Calculated properties

Within DFT (r2SCAN), rhombohedral Li2Mg4CoAu (R-3m) (remark: doubtful: it includes the strain energy of another functional's geometry) is found to have an energy of formation of -0.13 eV per atom.